Computed values

HISS run on O vacancy with Mg in place of Hf beside it near the interface of amorphous HfO2 on amorphous SiO2, 1.2 Å into the amorphous HfO2 from interface 1 (remark: one site in one model; the glass itself may hold the carrier; a nearby site is lower; a lower state of another sort isn't counted; the same calculation in HSE06 missed its lab check) finished: ε(+1/0) − E_VBM, a-HfO₂ = 0.49 eV, ε(0/-2) − E_VBM, a-HfO₂ = 5.55 eV
HSE06 run on complex of one oxygen vacancy and 2 hydrogen atoms near the a-HfO₂/a-Al₂O₃ interface, 0.1 Å into the amorphous Al2O3 from interface 1 (remark: one site in one model; a metastable level; includes a wider rearrangement of the stack; this method missed its lab check) finished: ε(+2/+1) − E_VBM, a-HfO₂ = 5.24 eV, ε(+1/0) − E_VBM, a-HfO₂ = 2.25 eV